Computed values

crystal & system & functional & remark & decadic logarithm of the unimolecular rate constant (s⁻¹) for reaction of the adsorbed complex at 300 °C & decadic logarithm of the unimolecular rate constant (s⁻¹) for reaction of the adsorbed complex at 400 °C \\
\hline
(101) face of α-cristobalite (SiO2) bearing 4.9 single silanols (≡Si–OH) per square nanometre & reaction O-SiI3* + H2O → O-SiI2(OH)* + HI (co-reactant's ligand exchange; following O-H* + SiI4 → O-SiI3* + HI; the grafted Si is bonded to one O of the surface), in-plane supercell area of 1.63 nm² & transition-state theory on HSE06-D3(BJ)//r2SCAN+rVV10 with a ωB97M-V cluster correction & r2SCAN+rVV10 missed its lab check on barriers & 4.0 & 5.1 \\